DFT results

Calculations on monoclinic Ni4Y3Zn2 (space group C2/m, No. 12) (in the unit cell of Sc3Ni4Zn2) with r2SCAN yield a near-Fermi-level density of states (DOS, window half-width ≈ 0.2 eV) of 0.464 states/eV per atom.

Calculations on Hf2MoSe4Te2 (space group P-6m2) (on the lattice of W2MoSe4Te2) with vdW-DF-cx yield a near-Fermi-level density of states (DOS, window half-width ≈ 0.2 eV) of 0.318 states/eV per atom.

With mBEEF, we obtain for trigonal Cu3Ta2Ti2 (space group P3m1, No. 156) a near-Fermi-level density of states (DOS, window half-width ≈ 0.2 eV) of 1.057 states/eV per atom.

Calculations on Hf2O (space group P-3m1) with r²SCAN+rVV10 yield a near-Fermi-level density of states (DOS, window half-width ≈ 0.2 eV) of 0.212 states/eV per atom and a ⟨vF⟩ of 7.185 10⁵ m/s.

Calculations on CaIn (space group Pm-3m) (on the lattice of CaLi) with LDA yield a near-Fermi-level density of states (DOS, window half-width ≈ 0.2 eV) of 0.510 states/eV per atom, a ⟨vF⟩ of 8.566 10⁵ m/s, an arithmetic mean of the Voigt and Reuss shear moduli of 17.36 GPa, a Hill Young's modulus EH of 42.79 GPa, a C11 of 36.53 GPa and a C12 of 21.68 GPa.

Calculations on VReTe4 (space group Cm) (at 4 GPa) with LDA yield a near-Fermi-level density of states (DOS, window half-width ≈ 0.2 eV) of 0.515 states/eV per atom.

With HSE06, we obtain for Pt3Pd4 (space group R3) a near-Fermi-level density of states (DOS, window half-width ≈ 0.2 eV) of 1.236 states/eV per atom.

Calculations on orthorhombic Ge2PbSi (space group Pmm2, No. 25) (ε_biax = +0.75% in the (001) plane) with LAK yield a near-Fermi-level density of states (DOS, window half-width ≈ 0.2 eV) of 0.040 states/eV per atom.

Calculations on orthorhombic Al3LaPd2RhY2 (space group Amm2, No. 38) (+3% uniaxial deformation along [001]) with OFR2 yield a near-Fermi-level density of states (DOS, window half-width ≈ 0.2 eV) of 0.690 states/eV per atom.

With LDA, we obtain for full-Heusler ZrCo2Ga (space group Fm-3m) a near-Fermi-level density of states (DOS, window half-width ≈ 0.2 eV) of 0.697 states/eV per atom, a ⟨vF⟩ of 2.567 10⁵ m/s, a spin polarization near EF of 25.07 %, a largest on-site spin moment of 0.406 Bohr magnetons, a magnetocrystalline anisotropy energy (MAE, easy axis positive) of 0.000 meV per atom and a uniaxial magnetocrystalline anisotropy constant Ku (positive for easy axis) of 0.000 MJ/m³.

With vdW-DF3-opt1, we obtain for Pd5Au2Cu (space group I4/mmm) a near-Fermi-level density of states (DOS, window half-width ≈ 0.2 eV) of 1.004 states/eV per atom.

Calculations on trigonal CrSSe (space group P3m1, No. 156) (in the unit cell of VSeS) with r²SCAN+rVV10+SOC yield a near-Fermi-level density of states (DOS, window half-width ≈ 0.2 eV) of 0.499 states/eV per atom, a largest on-site spin moment of 2.724 Bohr magnetons and a largest absolute orbital contribution to an atom's magnetic moment of 0.021 Bohr magnetons.

Calculations on tetragonal Al3Cu2Pt (space group P4/mmm, No. 123) with HSE06 yield a near-Fermi-level density of states (DOS, window half-width ≈ 0.2 eV) of 0.189 states/eV per atom.

Calculations on rhombohedral Mg5Ti2 (space group R-3m, No. 166) with r2SCAN yield a near-Fermi-level density of states (DOS, window half-width ≈ 0.2 eV) of 0.582 states/eV per atom.

Calculations on monoclinic Au2CuIn4 (space group C2/m, No. 12) (at 1 gigapascals) with WC yield a near-Fermi-level density of states (DOS, window half-width ≈ 0.2 eV) of 0.363 states/eV per atom.

With HSE06, we obtain for hexagonal AsCd2Cu2P (space group P-6m2, No. 187) (in the unit cell of Ca2Cu2PAs) a near-Fermi-level density of states (DOS, window half-width ≈ 0.2 eV) of 0.220 states/eV per atom.

Calculations on hexagonal CuGeNi6 (space group P-6m2, No. 187) (+1% uniaxial deformation along [1-100]) with N12 yield a near-Fermi-level density of states (DOS, window half-width ≈ 0.2 eV) of 1.259 states/eV per atom, a spin polarization near EF of -35.54 % and a largest on-site spin moment of 0.200 Bohr magnetons.

Calculations on orthorhombic In2MgN4Sn (space group Pmm2, No. 25) with BLYP yield a near-Fermi-level density of states (DOS, window half-width ≈ 0.2 eV) of 0.028 states/eV per atom.

With HSE06, we obtain for tetragonal NdPd2Sn2 (space group I4/mmm, No. 139) (in the unit cell of NdPd2Ge2) (remark: doubtful: the cell isn't fully relaxed) a near-Fermi-level density of states (DOS, window half-width ≈ 0.2 eV) of 0.356 states/eV per atom, a spin polarization near EF of -2.27 % and a largest on-site spin moment of 3.059 Bohr magnetons.

Calculations on tetragonal Ge2MgSc2 (space group P4/mbm, No. 127) (sheared by +1.5% between the [001] and [110] axes) with r2SCAN yield a near-Fermi-level density of states (DOS, window half-width ≈ 0.2 eV) of 0.282 states/eV per atom, an E_strained − E_unstrained of 1.082 meV per atom and a shear stress of 1.201 GPa.

With r²SCAN-L, we obtain for Fe5Pt4Pd (space group Pmmm) (at 8 GPa) a near-Fermi-level density of states (DOS, window half-width ≈ 0.2 eV) of 0.567 states/eV per atom, a spin polarization near EF of -42.33 % and a largest on-site spin moment of 2.911 Bohr magnetons.

Calculations on rhombohedral As2BiSn (space group R3m, No. 160) with rVV10 yield a near-Fermi-level density of states (DOS, window half-width ≈ 0.2 eV) of 0.541 states/eV per atom and a ⟨vF⟩ of 5.874 10⁵ m/s.

Calculations on PtTa2Te6 (space group C2/m) (at 2 GPa) with rev-vdW-DF2 yield a near-Fermi-level density of states (DOS, window half-width ≈ 0.2 eV) of 0.401 states/eV per atom.

Calculations on tetragonal Li8Pt (space group I4/mmm, No. 139) (ε_biax = -1.2% in the (001) plane) with SCAN+rVV10 yield a near-Fermi-level density of states (DOS, window half-width ≈ 0.2 eV) of 0.384 states/eV per atom.

With v2-sregTM, we obtain for trigonal BaIrO6Si (space group P312, No. 149) (sheared by +2.25% between the [0001] and [11-20] axes) a near-Fermi-level density of states (DOS, window half-width ≈ 0.2 eV) of 0.342 states/eV per atom, a spin polarization near EF of 43.45 % and a largest on-site spin moment of 1.361 Bohr magnetons.

Calculations on HgAg4 (space group Immm) with r²SCAN+rVV10 yield a near-Fermi-level density of states (DOS, window half-width ≈ 0.2 eV) of 0.277 states/eV per atom.

With HSE06, we obtain for cubic Nb3Sn (under biaxial strain of -3% in the (110) plane, other dimensions fixed) (remark: doubtful: the cells may differ in a second way, such as a distortion that only some of them made, so their differences needn't come from the stated change) a near-Fermi-level density of states (DOS, window half-width ≈ 0.2 eV) of 0.822 states/eV per atom.

With mBEEF, we obtain for rhombohedral In2LaMgPd4 (space group R-3m, No. 166) a near-Fermi-level density of states (DOS, window half-width ≈ 0.2 eV) of 0.430 states/eV per atom.

Calculations on tetragonal In5LaSr4 (space group P4/mmm, No. 123) with r²SCAN+rVV10 yield a near-Fermi-level density of states (DOS, window half-width ≈ 0.2 eV) of 0.523 states/eV per atom.

Calculations on L12 Fe3Ga (↑↑ spin arrangement) with r2SCAN yield a near-Fermi-level density of states (DOS, window half-width ≈ 0.2 eV) of 0.407 states/eV per atom, a ⟨vF⟩ of 3.325 10⁵ m/s, a spin polarization near EF of -42.39 % and a largest on-site spin moment of 2.595 Bohr magnetons. As measured, Fe3Ga (Fm-3m) has an ordered moment of 1.5 μB (for Fe, 298 K, site A).

With GAM, we obtain for orthorhombic Mn2Ni3Pd3 (space group Pmmm, No. 47) a near-Fermi-level density of states (DOS, window half-width ≈ 0.2 eV) of 0.970 states/eV per atom, a spin polarization near EF of -67.77 % and a largest on-site spin moment of 4.011 Bohr magnetons.

With HSE06, we obtain for orthorhombic Ag2Ca3N2Rh2Sr (space group Fmmm, No. 69) a near-Fermi-level density of states (DOS, window half-width ≈ 0.2 eV) of 0.337 states/eV per atom, an arithmetic mean of the Voigt and Reuss shear moduli of 39.90 GPa, a Hill Young's modulus EH of 101.5 GPa, an isotropic Poisson ratio (VRH) of 0.272, a polycrystalline longitudinal sound velocity of 4.851 km/s and a transverse acoustic velocity vT in polycrystalline form of 2.714 km/s.